DFT results

formula  system  method  strain energy [meV atom⁻¹]  average in-plane stress (tensile positive) [GPa]
zinc(II) oxide  +1.6% equibiaxial strain in (10-10), other strain components zero  AM05  5.373  4.654